Crystal	Symmetry	Case	lab value	Theory	Remark	Formation energy per atom [eV/atom]
LaCoSi	P4/nmm, no. 129	-	-	MACE-MPA-0 (machine-learned potential)	-	-0.69
RbCoF₃	P4/mmm, no. 123	-	-	optB86b-vdW	-	-2.30
AuCoS₂	P2/c, no. 13	-	-	PET-OMat-S (machine-learned potential)	-	-0.30
CrCu7	Fm-3m	-	-	PBEsol	-	0.14
Ru4PtGa5	P4/mmm	-	-	HSE06	doubtful: it includes the strain energy of another functional's geometry	-0.54
y-Y₂Si₂O₇	-	-	-	r²SCAN	-	-3.55
Zr₂Pd₂InAs	I4̄2d, no. 122	-	-	LDA	-	-0.76
Ag₂HgGeSSe₃	Cm, no. 8	-	-	MS2	doubtful: it includes the strain energy of another functional's geometry	-0.16
PdGe	P6₃/mmc, no. 194	-	-	LAK	doubtful: it includes the strain energy of another functional's geometry	-0.18
Mg₅Sn₃	P4/mmm, no. 123	-	-	PET-OMat-S (machine-learned potential)	-	-0.09
Mg2Hg3Zn2Te7	R3m	-	-	r²SCAN	-	-0.52
Ga₅N₂PAs₂	Imm2, no. 44	-	-	SCAN+rVV10	doubtful: it includes the strain energy of another functional's geometry	-0.27
Cs₂PdF₃I	Amm2, no. 38	-	-	HSE06	-	-2.04
Ba₂SrCu₃As₃	R32, no. 155	R32-ordered, unlike-pair fraction 58%	-	r²SCAN+SOC	-	-0.90
Au4In3Sn3	P2/c	-	-	HSE06	-	-0.10
SbAl₂NAs₂	Imm2, no. 44	-	-	vdW-DF2	doubtful: it includes the strain energy of another functional's geometry	-0.18
MnPt4Fe5	P4/m	-	-	SevenNet-0 (machine-learned potential)	-	-0.17
Sr₂Ni₃O₈	C2/m, no. 12	-	-	r²SCAN	-	-1.65
NaRhAs	P213	-	-	r²SCAN	-	-0.38
chalcopyrite CdGeAs₂	-	-	formation enthalpy -64.8 kJ/mol	AM05	-	-0.07
Sc2MnAuC	P4/mmm	-	-	r²SCAN	not the ground state; doubtful	-0.69
CaAg₂GeS₃Se	P2₁, no. 4	-	-	PBEsol	-	-0.70
Sc5Pb4	C2/m	-	-	HSE06	-	-0.47
TiNbSe₄	C2/m, no. 12	-	-	BEEF-vdW	doubtful: it includes the strain energy of another functional's geometry	-0.67